TiAlN2 (P4/mmm), 1s core orbital of nitrogen, reference: TiN, in space group 225; r²SCAN; binding energy from the Fermi level 397.71 eV; binding energy shift 0.54 eV; initial state part of the shift 0.12 eV; screening part of the shift 0.42 eV
WFe2Sr3O9 (C2/m); r²SCAN+U and HSE06; static dielectric constant 37.9